Calculated properties

formula & space group & method & remark & E_form [eV/atom] \\
\hline
HfTi2N3 & I4/mmm, No. 139 & GGA-PBE & doubtful: it includes the strain energy of another functional's geometry & -1.91 \\
TiV & Cmmm & DFT-LDA & doubtful: it includes the strain energy of another functional's geometry & 0.14 \\
Ba2AlTaO6 & P4/mmm, No. 123 & revPBE & doubtful: it includes the strain energy of another functional's geometry & -2.90 \\
RuFeAl2 & P4/mmm & r2SCAN meta-GGA & doubtful: it includes the strain energy of another functional's geometry & -0.44 \\
Ta2Nb3As5 & C2/m & GGA-PBEsol & - & -0.27 \\
AgCuIn2 & Pmm2 & MACE-MPA-0 (machine-learned potential) & - & 0.10 \\
ScAlB2N4 & P3m1, No. 156 & PET-OMat-S (machine-learned potential) & - & -0.86 \\
Li2CoTiO4 & P2/m & r2SCAN meta-GGA & doubtful: it includes the strain energy of another functional's geometry & -2.39 \\